* zirconium tetrachloride (ZrCl4) (P2/c): DFT-LDA electron effective mass 2.21 mₑ